* Cr₃Ge (Fm-3m): LDA (VWN) D(E) averaged from about 0.2 eV below to about 0.2 eV above EF 1.093 states/eV per atom, mean magnitude of the group velocity on the Fermi surface 2.659 10⁵ m/s, highest spin moment of any atom 0.000 μB
* InAs (P6₃/mmc): r2SCAN D(E) averaged from about 0.2 eV below to about 0.2 eV above EF 0.352 states/eV per atom, mean magnitude of the group velocity on the Fermi surface 7.239 10⁵ m/s
* Hf₅AlC₂ (P-6m2): vdW-DF2 D(E) averaged from about 0.2 eV below to about 0.2 eV above EF 0.415 states/eV per atom
* CsCl-type CdLa: r2SCAN+SOC D(E) averaged from about 0.2 eV below to about 0.2 eV above EF 1.306 states/eV per atom, mean magnitude of the group velocity on the Fermi surface 2.876 10⁵ m/s
* Ba₂Cd₄InSi₃ (P-4m2): AM05 D(E) averaged from about 0.2 eV below to about 0.2 eV above EF 0.289 states/eV per atom
* Ni₃In₂ (P-3m1), in the Au₃In₂ lattice: PBEsol+SOC D(E) averaged from about 0.2 eV below to about 0.2 eV above EF 1.263 states/eV per atom, highest spin moment of any atom 0.425 μB, largest orbital moment magnitude on any atom 0.086 μB
* ZnY₂Pd₃ (P4/mmm): r2SCAN (remark: doubtful: the k-mesh, or the interpolation on it, may be too coarse) D(E) averaged from about 0.2 eV below to about 0.2 eV above EF 0.456 states/eV per atom
* PbSiCSn (Pmm2): LDA D(E) averaged from about 0.2 eV below to about 0.2 eV above EF 0.293 states/eV per atom
* HfMoN₂ (P-6m2), under biaxial strain of -2.25% in the (10-10) plane: PBEsol D(E) averaged from about 0.2 eV below to about 0.2 eV above EF 0.372 states/eV per atom, energy relative to the unstrained structure 16.78 meV atom⁻¹, average in-plane stress (tensile positive) -10.55 GPa
* Ba4SiGe3 (Cm), -0.8% uniaxial strain along [010]: rev-vdW-DF2 D(E) averaged from about 0.2 eV below to about 0.2 eV above EF 0.352 states/eV per atom
* W2CoPd2Si4 (P3m1): PBEsol D(E) averaged from about 0.2 eV below to about 0.2 eV above EF 0.597 states/eV per atom
* MnCo₄Al₂Cd (Pmmm): mBEEF D(E) averaged from about 0.2 eV below to about 0.2 eV above EF 0.469 states/eV per atom, degree of spin polarisation around EF 20.47 %, highest spin moment of any atom 3.100 μB
* PdCu₂Al₃ (P4/mmm), under biaxial strain of -0.8% in the (001) plane: HSE06 D(E) averaged from about 0.2 eV below to about 0.2 eV above EF 0.161 states/eV per atom
* Zr3SnN (Cmcm), on the lattice of Ti3SnN: PBEsol D(E) averaged from about 0.2 eV below to about 0.2 eV above EF 0.507 states/eV per atom, G_VRH 95.95 GPa, Young's modulus (Voigt–Reuss–Hill average) 261.7 GPa, Poisson's ratio (Voigt–Reuss–Hill average) 0.364, vL (polycrystal) 6.967 km/s, shear sound speed (polycrystalline) 3.224 km/s
* Ca₂N₂Br (C2/c), under biaxial strain of +1% in the (010) plane: r2SCAN (remark: doubtful: the average over energy may be far from the value at the Fermi level itself, and can even change the other way) D(E) averaged from about 0.2 eV below to about 0.2 eV above EF 0.353 states/eV per atom
* RhAgCu₅Al (Pmm2), under +1.12% shear between [010] and [001]: r2SCAN D(E) averaged from about 0.2 eV below to about 0.2 eV above EF 0.378 states/eV per atom, energy relative to the unstrained structure 0.251 meV atom⁻¹, shearing stress 0.560 GPa
* BaMgCu₂P₂ (P-3m1), under biaxial strain of +3% in the (10-10) plane: PBEsol D(E) averaged from about 0.2 eV below to about 0.2 eV above EF 0.136 states/eV per atom, energy relative to the unstrained structure 12.96 meV atom⁻¹, average in-plane stress (tensile positive) 3.688 GPa
* Ru3Ga2B2 (Cmmm), +1.2% uniaxial strain along [001]: PBEsol D(E) averaged from about 0.2 eV below to about 0.2 eV above EF 0.487 states/eV per atom, energy relative to the unstrained structure 1.676 meV atom⁻¹, σ (uniaxial, tension positive) 3.365 GPa
* Y₅CSe₄ (I4/m): HSE06 D(E) averaged from about 0.2 eV below to about 0.2 eV above EF 0.393 states/eV per atom
* CaAu₅Si₂ (Immm): HSE12s+SOC D(E) averaged from about 0.2 eV below to about 0.2 eV above EF 0.264 states/eV per atom
* Cr₄PtPd₂Ni₃ (P4mm): PBEsol (remark: not the ground state) D(E) averaged from about 0.2 eV below to about 0.2 eV above EF 1.214 states/eV per atom, degree of spin polarisation around EF 2.43 %, G_VRH 112.7 GPa, Young's modulus (Voigt–Reuss–Hill average) 294.5 GPa, elastic tensor component C11 479.3 GPa, elastic tensor component C12 102.4 GPa
* Ca2Au4GaGe3 (P-4m2), +1% uniaxial strain along [001]: r2SCAN-L D(E) averaged from about 0.2 eV below to about 0.2 eV above EF 0.410 states/eV per atom
* CdCoO₂ (P4/mmm): vdW-DF2 D(E) averaged from about 0.2 eV below to about 0.2 eV above EF 0.999 states/eV per atom, mean magnitude of the group velocity on the Fermi surface 1.275 10⁵ m/s, degree of spin polarisation around EF -74.57 %, G_VRH 34.84 GPa, Young's modulus (Voigt–Reuss–Hill average) 95.37 GPa, elastic tensor component C11 209.3 GPa
* IrCu₃ (C2/m): SCAN+rVV10 D(E) averaged from about 0.2 eV below to about 0.2 eV above EF 0.632 states/eV per atom, mean magnitude of the group velocity on the Fermi surface 4.134 10⁵ m/s